First-principles data

## CdAl4As4S in R3m, under biaxial strain of +0.75% in the (0001) plane
r2SCAN results
length of lattice vector a: 4.058 Å
lattice parameter c: 49.47 Å
density ρ: 3.899 g cm⁻³
mean distance to the closest neighbouring atom: 2.440 Å
shortest bond length from Cd to its first coordination sphere: 2.583 Å
longest Cd–X distance (X = first-shell neighbor): 2.587 Å

## t-hafnium dioxide, uniaxial [001] strain of +4.5%
HSE06 results
length of lattice vector a: 3.543 Å
lattice parameter c: 5.383 Å
density ρ: 10.35 g cm⁻³
mean distance to the closest neighbouring atom: 2.035 Å
shortest bond length from O to its first coordination sphere: 2.035 Å
longest O–X distance (X = first-shell neighbor): 2.035 Å
experiment: unstrained HfO2 (tetragonal, P42/nmc): density = 10 g/cm³

## wurtzite boron monophosphide
HSE06 results
length of lattice vector a: 3.183 Å
lattice parameter c: 5.277 Å
density ρ: 2.997 g cm⁻³
mean distance to the closest neighbouring atom: 1.954 Å
shortest bond length from P to its first coordination sphere: 1.954 Å
longest P–X distance (X = first-shell neighbor): 1.975 Å
experiment: BP (cubic, F-43m): density = 2.97 g/cm³ (theoretical density)

## VMo3Cu4Al4 in I4mm
r2SCAN results
length of lattice vector a: 4.432 Å
lattice parameter c: 16.94 Å
density ρ: 6.994 g cm⁻³
mean distance to the closest neighbouring atom: 2.552 Å
shortest bond length from V to its first coordination sphere: 2.539 Å
longest V–X distance (X = first-shell neighbor): 3.134 Å